First-principles data

Calculations on Te substituting for Si (site 4 of 5) in SiC in P3m1 (1 in 20) with MACE-MPA-0 (machine-learned potential) yield a substitution energy E_sub of 5.0 eV.
With r²SCAN, we obtain for the V_S[0] defect (site 6 of 7) in monoclinic ReMo3S7Te in Pm (periodic cell with 24 atoms) a density of states within about 0.4 eV of the Fermi energy of 0.337 states/eV per atom, a spin polarization near the Fermi level of 9.02 %, a total magnetic moment per cell of 0.905 Bohr magnetons and a highest spin moment of any atom of 0.303 Bohr magnetons.
Calculations on trigonal In8Te3Se4S in P3m1 with r2SCAN+D3(BJ) yield a lattice parameter a of 4.120 Å and a unit-cell parameter c of 34.34 Å.
Calculations on a trigonal VAgK2Cl6(10-10) slab in P-3m1 (film 5.9 angstroms in thickness) with GGA-PBEsol yield a magnetic moment of 0.2 μ_B/atom.
With DFT-LDA, we obtain for a tetragonal NaCsTe(100) slab in P4/nmm (film 10.5 angstroms in thickness) an electron affinity of 2.1 eV.
Calculations on Ba2CrNbO6 in Fm-3m with PBEsol+DMFT (remark: not the ground state) yield a maximum dynamically screened moment of a d shell in the paramagnetic state of 2.905 Bohr magnetons and a largest instantaneous d-electron local moment of 3.059 Bohr magnetons.
With HSE12s+SOC, we obtain for the (11-20) surface of Ba2AuN in R-3m (18.0 Å film) an ionization potential (IP) of 3.0 eV.
With r²SCAN, we obtain for the Pt_Ni defect (site 3 of 3) in monoclinic Ni4CoO8 in C2/m (1 of 8 replaced) a lattice parameter a of 9.858 Å, a cell parameter along the b axis of 5.718 Å, a unit-cell parameter c of 5.683 Å, an avg. dopant–NN distance (6 neighbors) of 1.994 Å and a lattice volume change on a per-atom basis of 3.245 %.
Calculations on a tetragonal Ti2GeO6(001) slab in P4_2/mnm (film 4.4 angstroms in thickness) with LDA+U yield an electron affinity of 3.5 eV.
Calculations on the F_i[0] defect in trigonal VMg2I6 in P-31m (27-atom cell, μi = μi(pure element)) with r2SCAN+D3(BJ) yield a ΔEf of -2.1 eV.
With HSE, we obtain for orthorhombic PtTa8 in Fmmm a density of states within about 0.2 eV of the Fermi energy of 0.659 states/eV per atom.
Calculations on the (10-11) surface of AlB2 in P6/mmm (14.2 Å film) with r²SCAN yield a mean nearest-neighbour distance of 1.905 Å, a distance between the top and bottom atomic planes of the slab of 12.54 Å and a shortest interatomic distance of 1.703 Å.